Calculated properties

| crystal | space group | case | functional | remark | result | experiment |
|---|---|---|---|---|---|---|
| cadmium(II) oxide | P6$_3$/mmc | (0001) surface plane, 7.1-Å-thick slab | LDA | - | calculated bandgap energy 0.37 eV | bulk CdO (Fm-3m): optical gap 2.5 eV |
| Be2HgZn3S6 | C2 | (100) surface, 16.7 Å film | LDA | - | VBM depth below vacuum 6.11 eV | - |
| CaAgF$_4$ | I4$_1$/a | (0 0 1) surface plane, 10.1-Å-thick slab | OFR2 | - | WF 6.04 eV | - |
| MgTaN$_2$ | I4$_1$/amd | (1 0 1) surface plane, 11.5-Å-thick slab | MS-B86bl | - | WF 2.68 eV | - |
| Y$_3$Sn$_2$Ge$_2$ | Cmcm | - | SG4 | - | volume per atom 23.8 Å^3/atom | - |
| YNiAl$_2$ | Cmcm | - | PBEsol | - | bulk modulus 98 GPa | - |
| SnGe$_4$S$_2$Te$_3$ | R3m | (11-20) surface plane, 4.1-Å-thick slab | r2SCAN | - | specific surface energy 0.17 J m-2 | - |
| Ti$_4$Mo$_3$ | - | (10-11) slab, ~11 Å thick ({433} of the parent cubic lattice), outermost Ti replaced by Ta | HSEsol | - | WF 3.45 eV | - |
| Ti6C3SO | C2 | - | r2SCAN | - | volume per atom 12.0 Å^3/atom | - |
| NbVS$_5$ | P2$_1$/m | two-dimensional crystal, 2L | r2SCAN+D3(BJ) | - | average nearest-neighbor distance ⟨d$_{NN}$⟩ 2.294 Å; geometric thickness (center to center of the outermost atoms) 15.27 Å; average interlayer spacing 8.000 Å | - |
| VSn$_3$S$_6$Se$_2$ | P2/m | In replacing Sn (site 2 of 3), 1 in every 6 substituted | r2SCAN | doubtful: it includes the strain energy of another functional's geometry | ΔE$_{sub}$ 0.18 eV | - |
| ordered Ta$_{0.5}$Nb$_{1.5}$C | Pmn2$_1$ | - | PET-MAD-S 1.6 (machine-learned potential) | - | formation energy from the elements -0.65 eV per atom | - |
| Si$_4$C | R-3m | (11-20) surface plane, 7.0-Å-thick slab | vdW-DF3-opt2 | doubtful | average DOS within approximately ±0.2 eV of the Fermi level 0.365 states/eV per atom | - |
| manganese metal | I-43m | substitutional Cd (site 3 of 4), 1 in every 29 substituted | PBEsol | doubtful: the cells may be in different spin or electronic states, so their differences needn't come from the stated change | net magnetic moment of the simulation cell (spin only) 5.584 μ_B; max. atomic spin moment m$_s$ 2.689 μ_B | - |
| AgZnTe2 | I-42d | (110) surface, 4.4 Å film | PBEsol | - | average DOS within approximately ±0.2 eV of the Fermi level 1.031 states/eV per atom | - |
| ZrMoAl$_6$ | P4/mmm | Y replacing Zr, 1 in every 4 substituted | r2SCAN-L | - | ΔE$_{sub}$ 1.06 eV | - |